formula, system, method, remark, result
the gas-phase reaction ZrCp(NH2)3 → ZrCp(NH2)2 + NH2, -, CCSD(T)//PBE0-D3(BJ), not checked against measurements, bond dissociation energy at 298 K (as an enthalpy) 393.9 kJ mol⁻¹
"fcc Cu(100) with 10.8 × 10¹⁴ O atoms/cm², randomly deposited and annealed", "mean of 2 samples, 102 Å² surface cell", r²SCAN, some of the deposited atoms didn't stay, "d(Cu–O), mean over bonds between added atoms and substrate 1.95 Å"
gaseous GeMe3(Me-amd), "name: (N,N'-dimethylacetamidinato)trimethylgermane", ωB97M-V without VV10//ωB97X-D3(BJ), not checked against measurements, average static electronic dipole polarizability 20.1 Å3
gaseous HfMeCl⁺, "doublet, cation of: chloro(methyl)hafnium", ωB97X-D3(BJ), -, ZPVE 0.947 eV; highest harmonic vibrational frequency 3125 cm^-1
CHOH adsorbed on C54-TiSi₂(111) with Si termination, -, RPBE//rev-vdW-DF2, the same calculation in rev-vdW-DF2 missed its lab check, "formation energy relative to CH₄(g), H₂O(g) and H₂(g) 2.57 eV"
"loss of one H atom from adsorbed Hf(NH₂)Cl₃ to the Hf/N-terminated HfN(100) surface, leaving Hf(NH)Cl₃* and H*", -, harmonic transition-state theory on rev-vdW-DF2, this method missed its lab check on barriers; the program warned about an electronic state, "lg(k_fwd/s⁻¹) at 200 °C -0.1; lg(k_fwd/s⁻¹) at 300 °C 2.2; lg(k_fwd/s⁻¹) at 400 °C 3.8; lg(k_rev/s⁻¹) at 300 °C, site-normalised, unit coverages -1.5"
CH₃C(CH₂)CH₃/TiN(100) with mixed N/Ti termination, -, detailed balance with unit sticking on optB88-vdW//rev-vdW-DF2, the same calculation in rev-vdW-DF2 missed its lab check on binding energies, log10 k_des (s⁻¹) at 200 °C 8.9; log10 k_des (s⁻¹) at 300 °C 10.1; log10 k_des (s⁻¹) at 400 °C 11.0
amorphous InGaO_x (In/Ga = 1/2), "Ga atom (bonded to 6 O; 2.85 Å from the defect) at interstitial H (charge +1; as a hydroxyl; nearest metals Ga at 2.3 Å, In at 2.5 Å, In at 2.5 Å, Ga at 2.7 Å and Ga at 2.9 Å)", HSE06 on r2SCAN geometries, such values missed their lab check; a learned potential made the glass, ⁷¹Ga QCC (C_Q) 16.3 MHz
the gas-phase dissociation MoO(NH2) → Mo(NH2) + O, -, CCSD(T)//ωB97X-D3(BJ), not checked against measurements; some of this molecule's thresholds have a large triples correction; a structure keeps a stray imaginary mode, bond dissociation energy at 0 K 6.69 eV
third intermediate in the aqueous oxidation of the Ge-S bond of GeH2(OH)-SGeH3 (a cluster model of GeS2) by H2O2, "3 further explicit waters, etchant at 1 mol/L, multistep oxidation; at this point: adduct after the oxidant has split", B3LYP-D4/C-PCM, -, d(Ge–S) for the bond to the leaving group 2.364 Å
gas-phase dissociation RhCp(CO)(PH3) → Rh(CO)(PH3) + Cp, -, B2GP-PLYP-D3(BJ)//ωB97X-D3(BJ), not checked against measurements, bond dissociation energy at 0 K 3.92 eV
"loss of one Cl atom from adsorbed AlCl₂I to the Al/Rh-terminated RhAl(110) surface, leaving AlClI* and Cl*", -, harmonic transition-state theory on RPBE//rev-vdW-DF2, a pose with a barely broken bond is lower; the saddle has no imaginary mode on a rigid slab, "lg(k_fwd/s⁻¹) at 200 °C 11.8; lg(k_fwd/s⁻¹) at 300 °C 11.9; lg(k_fwd/s⁻¹) at 400 °C 11.9; lg(k_rev/s⁻¹) at 300 °C, site-normalised, unit coverages 12.1"